a-InGaZnO4, Ga atom (bonded to 4 O; to 5 O without the defect; 2.43 Å from the defect) at an O vacancy holding one H (charge +1; as H on metal; the missing O was bonded to 1 In and 3 Ga; nearest metals Ga at 2.0 Å, Ga at 2.3 Å, Ga at 2.4 Å, In at 2.5 Å and Ga at 3.7 Å) by LAK on r2SCAN geometries (remark: such values missed their lab check; a learned potential made the glass) -> quadrupole coupling C_Q of ⁷¹Ga 31.6 MHz
a-Ga2O3, Ga atom (bonded to 6 O at 1.82 to 2.32 Å), defect-free, melt-quenched sample 1 by HSE06 on r2SCAN geometries (remark: such values missed their lab check; a learned potential made the glass) -> quadrupole coupling C_Q of ⁷¹Ga -25.3 MHz
indium gallium oxide (amorphous, 1 In per 2 Ga), Ga atom (neighbours O at 1.89, 1.93, 1.94, 1.97 and 2.22 Å; nearest metal In at 2.99 Å; 2.28 Å from the defect) at interstitial H (charge +1; as a hydroxyl; nearest metals Ga at 2.3 Å, In at 2.5 Å, In at 2.5 Å, Ga at 2.7 Å and Ga at 2.9 Å) by HSE06 on r2SCAN geometries (remark: such values missed their lab check; a learned potential made the glass) -> quadrupole coupling C_Q of ⁷¹Ga 29.6 MHz, field-gradient asymmetry η 0.54
amorphous phase of In-Ga-Zn-O with 1:2:1 cation stoichiometry, Ga atom (bonded to 5 O at 1.89 to 2.02 Å), defect-free, melt-quenched sample 1 by DFT (r2SCAN) (remark: such values missed their lab check; a learned potential made the glass) -> quadrupole coupling C_Q of ⁷¹Ga 14.8 MHz, field-gradient asymmetry η 0.34
amorphous In-Ga-Zn oxide (In:Ga:Zn = 1:3:6), Ga atom (bonded to 4 O; to 5 O without the defect; 2.86 Å from the defect) at an O vacancy (charge +2; the missing O was bonded to 1 Ga and 3 Zn; nearest metals Zn at 2.1 Å, Zn at 2.4 Å, Ga at 2.5 Å, Ga at 2.9 Å and Zn at 3.2 Å) by DFT (r2SCAN) (remark: such values missed their lab check; a learned potential made the glass; the structure isn't a minimum in HSE06; includes a lasting rearrangement of the glass) -> quadrupole coupling C_Q of ⁷¹Ga -20.9 MHz, field-gradient asymmetry η 0.88
indium gallium oxide (amorphous, 1 In per 1 Ga), Ga atom (bonded to 5 O at 1.88 to 1.98 Å), defect-free, melt-quenched sample 1 by LAK on r2SCAN geometries (remark: such values missed their lab check; a learned potential made the glass) -> quadrupole coupling C_Q of ⁷¹Ga 7.6 MHz
amorphous phase of In-Ga-Zn-O with 2:3:1 cation stoichiometry, Ga atom (bonded to 4 O; 3.74 Å from the defect) at an O vacancy holding two H (charge 0; as two H on metals; the missing O was bonded to 1 In and 2 Ga; nearest metals Ga at 1.8 Å, In at 2.1 Å, Ga at 2.5 Å, Zn at 3.3 Å and Ga at 3.4 Å) by DFT (r2SCAN) (remark: such values missed their lab check; a learned potential made the glass) -> quadrupole coupling C_Q of ⁷¹Ga 28.6 MHz, field-gradient asymmetry η 0.49
amorphous In-Ga-Zn oxide (In:Ga:Zn = 4:1:1), Ga atom (bonded to 5 O; to 6 O without the defect; 3.56 Å from the defect) at interstitial H (charge -1; as H on metal; nearest metals In at 1.8 Å, In at 2.5 Å, In at 2.9 Å, Zn at 3.3 Å and Zn at 3.5 Å) by HSE06 on r2SCAN geometries (remark: such values missed their lab check; a learned potential made the glass; usually not the lowest form at this charge; includes a lasting rearrangement of the glass) -> quadrupole coupling C_Q of ⁷¹Ga -19.2 MHz
amorphous Ga-Zn oxide (Ga:Zn = 2:1), Ga atom (bonded to 4 O; 3.33 Å from the defect) at an O vacancy holding one H (charge -1; as H on metal; the missing O was bonded to 2 Ga and 1 Zn; nearest metals Ga at 1.3 Å, Ga at 2.0 Å, Zn at 2.1 Å, Ga at 3.1 Å and Ga at 3.3 Å) by HSE06 on r2SCAN geometries (remark: such values missed their lab check; a learned potential made the glass; metals trap two of the electrons, and in HSE06 such forms are almost never as stable as charge +1) -> quadrupole coupling C_Q of ⁷¹Ga -18.4 MHz
amorphous phase of In-Ga-Zn-O with 2:1:1 cation stoichiometry, Ga atom (bonded to 4 O at 1.83 to 1.92 Å), defect-free, melt-quenched sample 7 by DFT (r2SCAN) (remark: such values missed their lab check; a learned potential made the glass) -> quadrupole coupling C_Q of ⁷¹Ga 23.9 MHz, field-gradient asymmetry η 0.60
amorphous phase of In-Ga-Zn-O with 1:1:2 cation stoichiometry, Ga atom (bonded to 4 O; 3.05 Å from the defect) at an O vacancy (charge +2; the missing O was bonded to 1 In and 2 Ga; nearest metals In at 2.2 Å, Ga at 3.0 Å, Ga at 3.0 Å, Zn at 3.1 Å and Ga at 3.4 Å) by LAK on r2SCAN geometries (remark: such values missed their lab check; a learned potential made the glass; the sign means little, as η is near 1) -> quadrupole coupling C_Q of ⁷¹Ga -20.4 MHz
amorphous phase of In-Ga-Zn-O with 1:1:4 cation stoichiometry, Ga atom (neighbours O at 1.87, 1.92, 1.94, 1.95 and 2.02 Å; nearest metal Zn at 2.99 Å; 2.47 Å from the defect) at interstitial H (charge +1; as a hydroxyl; nearest metals Ga at 2.5 Å, Zn at 2.5 Å, Zn at 2.6 Å, Zn at 2.7 Å and In at 2.8 Å) by LAK on r2SCAN geometries (remark: such values missed their lab check; a learned potential made the glass; the sign means little, as η is near 1) -> quadrupole coupling C_Q of ⁷¹Ga 23.0 MHz, field-gradient asymmetry η 0.95
gallium zinc oxide (amorphous, 5 Ga per 1 Zn), Ga atom (bonded to 4 O; 3.06 Å from the defect) at interstitial H (charge +1; as a hydroxyl; nearest metals Ga at 2.4 Å, Zn at 2.4 Å, Ga at 2.6 Å, Ga at 3.1 Å and Ga at 3.2 Å) by HSE06 on r2SCAN geometries (remark: such values missed their lab check; a learned potential made the glass) -> quadrupole coupling C_Q of ⁷¹Ga 22.7 MHz
indium gallium oxide (amorphous, 3 In per 1 Ga), Ga atom (bonded to 5 O; 3.44 Å from the defect) at an O vacancy (charge +2; the missing O was bonded to 1 In and 2 Ga; nearest metals Ga at 2.1 Å, In at 2.3 Å, Ga at 2.8 Å, In at 3.4 Å and Ga at 3.4 Å) by DFT (r2SCAN) (remark: such values missed their lab check; a learned potential made the glass; includes a lasting rearrangement of the glass) -> quadrupole coupling C_Q of ⁷¹Ga 14.8 MHz, field-gradient asymmetry η 0.72
amorphous In-Ga oxide (In:Ga = 1:5), Ga atom (bonded to 4 O; 2.78 Å from the defect) at interstitial H (charge -1; as a hydroxyl; nearest metals Ga at 2.6 Å, Ga at 2.6 Å, Ga at 2.7 Å, Ga at 2.8 Å and Ga at 2.8 Å) by HSE06 on r2SCAN geometries (remark: such values missed their lab check; a learned potential made the glass; metals trap two of the electrons, and in HSE06 such forms are almost never as stable as charge +1; includes a lasting rearrangement of the glass) -> quadrupole coupling C_Q of ⁷¹Ga 24.9 MHz
amorphous phase of In-Ga-Zn-O with 1:4:1 cation stoichiometry, Ga atom (bonded to 6 O; 3.69 Å from the defect) at an O vacancy (charge 0; the missing O was bonded to 3 Ga; nearest metals Ga at 1.5 Å, Ga at 1.7 Å, Ga at 2.3 Å, Ga at 3.1 Å and Zn at 3.1 Å) by DFT (r2SCAN) (remark: such values missed their lab check; a learned potential made the glass) -> quadrupole coupling C_Q of ⁷¹Ga -5.4 MHz, field-gradient asymmetry η 0.67
amorphous phase of In-Ga-Zn-O with 2:2:1 cation stoichiometry, Ga atom (bonded to 4 O at 1.81 to 1.88 Å), defect-free, melt-quenched sample 3 by LAK on r2SCAN geometries (remark: such values missed their lab check; a learned potential made the glass) -> quadrupole coupling C_Q of ⁷¹Ga -21.6 MHz